DFT results

Al₂In₃PAs₄ (R3m)
functional: HSE06
average electron effective mass: 0.08 m₀

InAuTe₂ (I4̄2m)
functional: PBEsol
average electron effective mass: 0.23 m₀

HfSi3C4 (P-4m2)
functional: LDA
average electron effective mass: 0.38 m₀

MgZn4HgSe4Te2 (Cm)
functional: PBEsol
average electron effective mass: 0.09 m₀

K₂Cs₂OCl₂ (I4/mmm)
functional: SCAN
average electron effective mass: 0.44 m₀

Mg₄TeSe₃ (P6₃mc)
functional: PBEsol+D3
average electron effective mass: 0.18 m₀

InPbSnI₇ (Cm)
functional: rev-vdW-DF2
remark: doubtful
average electron effective mass: 0.85 m₀

AlAuBa₂O₄ (P4/mmm)
functional: r2SCAN
remark: doubtful
average electron effective mass: 1.00 m₀